{"formula": "tetragonal PbTiO3", "sg": "P4mm", "case": "Sb on Pb's site", "xc": "r2SCAN meta-GGA", "unpaired-spin count for q = +3": 0.0, "unpaired-spin count for q = +1": 0.0, "unpaired-spin count for q = 0": 1}
{"formula": "zinc-blende GaSb", "sg": "F-43m", "case": "ruthenium interstitial defect (Ru_i)", "xc": "r2SCAN+rVV10", "remark": "the spin is unsure; a lower state may be missing", "unpaired-spin count for q = 0": 2, "local magnetic moment on the Ru atom in charge state 0, within its PAW sphere [μB]": 1.53}
{"formula": "zinc-blende GaAs", "sg": "F-43m", "case": "tungsten interstitial defect (W_i)", "xc": "r2SCAN meta-GGA", "remark": "the spin is unsure; a lower state may be missing", "unpaired-spin count for q = +2": 2, "unpaired-spin count for q = +1": 1, "unpaired-spin count for q = 0": 0.0, "local magnetic moment on the W atom in charge state +2, within its PAW sphere [μB]": 1.34, "local magnetic moment on the W atom in charge state +1, within its PAW sphere [μB]": 0.69}
{"formula": "HfZrO4", "sg": "P-1", "case": "substitutional titanium on the zirconium site (TiZr), ordered alloy", "xc": "r2SCAN meta-GGA", "remark": "the spin is unsure", "unpaired-spin count for q = 0": 0.0, "unpaired-spin count for q = -1": 1, "unpaired-spin count for q = -2": 2, "local magnetic moment on the Ti atom in charge state -1, within its PAW sphere [μB]": 0.88, "local magnetic moment on the Ti atom in charge state -2, within its PAW sphere [μB]": 1.43}
{"formula": "Ge4Se3S", "sg": "P-1", "case": "boron interstitial defect (B_i), ordered alloy", "xc": "r2SCAN+rVV10", "remark": "the spin is unsure; a lower state may be missing", "unpaired-spin count for q = +3": 0.0, "unpaired-spin count for q = +1": 0.0, "unpaired-spin count for q = -1": 0.0, "unpaired-spin count for q = -2": 1, "unpaired-spin count for q = -3": 0.0, "local magnetic moment on the B atom in charge state -2, within its PAW sphere [μB]": 0.09}
{"formula": "zinc-blende InSb", "sg": "F-43m", "case": "W on In's site", "xc": "r2SCAN+rVV10", "remark": "the spin is unsure", "unpaired-spin count for q = +1": 2, "local magnetic moment on the W atom in charge state +1, within its PAW sphere [μB]": 1.68}
{"formula": "bixbyite In2O3", "sg": "Ia-3", "case": "W on In's site, on the 24d site with 6 O neighbours at a mean 2.19 Å", "xc": "r2SCAN meta-GGA", "remark": "a lower state may be missing; the spin is unsure", "unpaired-spin count for q = +3": 0.0, "unpaired-spin count for q = +2": 1}
{"formula": "ZrO2", "sg": "Pca2_1", "case": "magnesium interstitial defect (Mg_i)", "xc": "r2SCAN meta-GGA", "remark": "a lower state may be missing", "unpaired-spin count for q = +2": 0.0, "unpaired-spin count for q = +1": 1, "unpaired-spin count for q = 0": 0.0}
{"formula": "rhombohedral GeTe", "case": "substitutional rhodium on the germanium site (RhGe)", "xc": "r2SCAN+rVV10", "remark": "the spin is unsure; a lower state may be missing", "unpaired-spin count for q = 0": 1, "unpaired-spin count for q = -1": 0.0}
{"formula": "3R-MoS2", "sg": "R3m", "case": "tantalum interstitial defect (Ta_i)", "xc": "r2SCAN+rVV10", "remark": "the spin is unsure; a lower state may be missing", "unpaired-spin count for q = +3": 2, "unpaired-spin count for q = +1": 0.0, "unpaired-spin count for q = 0": 1, "local magnetic moment on the Ta atom in charge state +3, within its PAW sphere [μB]": 1.04, "local magnetic moment on the Ta atom in charge state 0, within its PAW sphere [μB]": 0.20}
{"formula": "GeSi3", "sg": "P-4m2", "case": "substitutional vanadium on the germanium site, ordered alloy", "xc": "r2SCAN meta-GGA", "unpaired-spin count for q = 0": 1, "unpaired-spin count for q = -1": 2, "local magnetic moment on the V atom in charge state 0, within its PAW sphere [μB]": 1.21, "local magnetic moment on the V atom in charge state -1, within its PAW sphere [μB]": 1.84}
{"formula": "zinc-blende GeSi", "sg": "F-43m", "case": "Ba on Ge's site", "xc": "r2SCAN meta-GGA", "unpaired-spin count for q = 0": 0.0, "unpaired-spin count for q = -1": 1, "unpaired-spin count for q = -2": 0.0, "local magnetic moment on the Ba atom in charge state -1, within its PAW sphere [μB]": 0.01}
{"formula": "gamma-InSe", "sg": "R3m", "case": "substitutional phosphorus on the selenium site (PSe), at the 3a Wyckoff position with 3 In nearest neighbours, average distance 2.65 Å", "xc": "r2SCAN+rVV10", "unpaired-spin count for q = 0": 1, "unpaired-spin count for q = -1": 0.0, "local magnetic moment on the P atom in charge state 0, within its PAW sphere [μB]": 0.09}
{"formula": "ZnInGaO4", "sg": "R3m", "case": "substitutional niobium on the zinc site (NbZn)", "xc": "r2SCAN meta-GGA", "remark": "the spin is unsure", "unpaired-spin count for q = +3": 0.0, "unpaired-spin count for q = +2": 1}
{"formula": "alpha-Ga2O3", "sg": "R-3c", "case": "Y on Ga's site", "xc": "r2SCAN meta-GGA", "unpaired-spin count for q = +1": 1, "unpaired-spin count for q = 0": 0.0}
{"formula": "zincite (ZnO)", "case": "substitutional cobalt on the zinc site (CoZn)", "xc": "r2SCAN meta-GGA", "unpaired-spin count for q = +1": 4, "unpaired-spin count for q = 0": 3, "local magnetic moment on the Co atom in charge state +1, within its PAW sphere [μB]": 2.96, "local magnetic moment on the Co atom in charge state 0, within its PAW sphere [μB]": 2.61}
{"formula": "Pb2ZrTiO6", "sg": "R3m", "case": "substitutional tungsten on the lead site (WPb), at the 3a Wyckoff position with 9 O nearest neighbours, average distance 2.77 Å", "xc": "r2SCAN meta-GGA", "remark": "the spin is unsure", "unpaired-spin count for q = +4": 0.0, "unpaired-spin count for q = +3": 1, "unpaired-spin count for q = +2": 2, "unpaired-spin count for q = 0": 0.0, "unpaired-spin count for q = -2": 2, "unpaired-spin count for q = -4": 0.0}
{"formula": "trigonal YOF", "case": "substitutional boron on the fluorine site (BF)", "xc": "r2SCAN meta-GGA", "remark": "the spin is unsure", "unpaired-spin count for q = -4": 0.0, "local magnetic moment on the B atom in charge state +1, within its PAW sphere [μB]": 0.32, "local magnetic moment on the B atom in charge state 0, within its PAW sphere [μB]": 0.58, "local magnetic moment on the B atom in charge state -2, within its PAW sphere [μB]": 0.62, "local magnetic moment on the B atom in charge state -3, within its PAW sphere [μB]": 0.30}
{"formula": "sinoite (Si2ON2)", "case": "substitutional aluminum on the silicon site (AlSi)", "xc": "r2SCAN meta-GGA", "unpaired-spin count for q = 0": 1, "unpaired-spin count for q = -1": 0.0}
{"formula": "zinc-blende BP", "sg": "F-43m", "case": "La on B's site", "xc": "r2SCAN meta-GGA", "unpaired-spin count for q = +1": 1, "unpaired-spin count for q = 0": 0.0, "local magnetic moment on the La atom in charge state +1, within its PAW sphere [μB]": 0.04}
{"formula": "cubic SrTiO3", "sg": "Pm-3m", "case": "tungsten interstitial defect (W_i)", "xc": "r2SCAN meta-GGA", "remark": "the spin is unsure; a lower state may be missing", "unpaired-spin count for q = +6": 0.0, "unpaired-spin count for q = +5": 1, "unpaired-spin count for q = +4": 0.0, "unpaired-spin count for q = 0": 2, "local magnetic moment on the W atom in charge state +5, within its PAW sphere [μB]": 0.68, "local magnetic moment on the W atom in charge state 0, within its PAW sphere [μB]": 1.35}
{"formula": "orthorhombic perovskite PbZrO3", "sg": "Pbam", "case": "substitutional magnesium on the zirconium site (MgZr)", "xc": "r2SCAN meta-GGA", "unpaired-spin count for q = -1": 1, "unpaired-spin count for q = -2": 0.0}
{"formula": "β-Si3N4", "sg": "P6_3/m", "case": "magnesium interstitial defect (Mg_i)", "xc": "r2SCAN meta-GGA", "remark": "a lower state may be missing", "unpaired-spin count for q = +2": 0.0, "unpaired-spin count for q = +1": 1, "unpaired-spin count for q = 0": 0.0, "local magnetic moment on the Mg atom in charge state +1, within its PAW sphere [μB]": 0.19}
{"formula": "wurtzite GaN", "sg": "P6_3mc", "case": "palladium interstitial defect (Pd_i)", "xc": "r2SCAN meta-GGA", "remark": "the spin is unsure; a lower state may be missing", "unpaired-spin count for q = +3": 1, "unpaired-spin count for q = +2": 2, "unpaired-spin count for q = +1": 1, "unpaired-spin count for q = 0": 0.0, "local magnetic moment on the Pd atom in charge state +3, within its PAW sphere [μB]": 0.41, "local magnetic moment on the Pd atom in charge state +2, within its PAW sphere [μB]": 0.87}
{"formula": "o-HfO2", "sg": "Pca2_1", "case": "substitutional carbon on the hafnium site (CHf)", "xc": "r2SCAN meta-GGA", "remark": "the spin is unsure", "unpaired-spin count for q = +4": 0.0, "unpaired-spin count for q = +3": 1, "unpaired-spin count for q = +1": 1, "unpaired-spin count for q = 0": 0.0, "unpaired-spin count for q = -2": 0.0, "unpaired-spin count for q = -3": 1}
{"formula": "orthorhombic Ta3N5", "case": "substitutional boron on the nitrogen site (BN), 4c Wyckoff site, 4 Ta neighbors, mean distance 2.14 Å", "xc": "r2SCAN meta-GGA", "unpaired-spin count for q = +5": 1, "unpaired-spin count for q = +2": 0.0, "unpaired-spin count for q = -2": 0.0, "local magnetic moment on the B atom in charge state +5, within its PAW sphere [μB]": 0.00}
{"formula": "zinc-blende AlAs", "case": "palladium interstitial defect (Pd_i)", "xc": "r2SCAN meta-GGA", "remark": "the spin is unsure; a lower state may be missing", "unpaired-spin count for q = +1": 1, "unpaired-spin count for q = 0": 0.0, "local magnetic moment on the Pd atom in charge state +1, within its PAW sphere [μB]": 0.33}
{"formula": "As2Se3", "sg": "C2/m", "case": "tungsten interstitial defect (W_i)", "xc": "r2SCAN+rVV10", "remark": "the spin is unsure; a lower state may be missing", "unpaired-spin count for q = +5": 1, "unpaired-spin count for q = +4": 0.0, "unpaired-spin count for q = +2": 0.0, "unpaired-spin count for q = 0": 0.0, "unpaired-spin count for q = -2": 0.0, "local magnetic moment on the W atom in charge state +5, within its PAW sphere [μB]": 0.57}
{"formula": "BN", "sg": "F-43m", "case": "interstitial Na", "xc": "r2SCAN meta-GGA", "remark": "a lower state may be missing", "unpaired-spin count for q = +1": 0.0, "unpaired-spin count for q = 0": 1, "local magnetic moment on the Na atom in charge state 0, within its PAW sphere [μB]": 0.01}
{"formula": "alpha-AlF3", "case": "substitutional ruthenium on the aluminum site (RuAl)", "xc": "r2SCAN meta-GGA", "remark": "the spin is unsure", "unpaired-spin count for q = +2": 3, "unpaired-spin count for q = +1": 2, "unpaired-spin count for q = 0": 1, "unpaired-spin count for q = -1": 0.0, "local magnetic moment on the Ru atom in charge state +2, within its PAW sphere [μB]": 2.18, "local magnetic moment on the Ru atom in charge state +1, within its PAW sphere [μB]": 1.62}
{"formula": "4H-SiC", "sg": "P63mc", "case": "I on C's site, on the 2b site with 4 Si neighbours at a mean 1.88 Å", "xc": "r2SCAN meta-GGA", "remark": "the spin is unsure", "unpaired-spin count for q = +3": 0.0, "unpaired-spin count for q = +2": 1}
{"formula": "GaAl7N8", "sg": "Cm", "case": "interstitial Si, an ordered alloy", "xc": "r2SCAN meta-GGA", "remark": "the spin is unsure; a lower state may be missing", "unpaired-spin count for q = +4": 0.0, "unpaired-spin count for q = +2": 0.0, "unpaired-spin count for q = 0": 0.0, "unpaired-spin count for q = -1": 1, "unpaired-spin count for q = -2": 0.0, "local magnetic moment on the Si atom in charge state -1, within its PAW sphere [μB]": 0.20}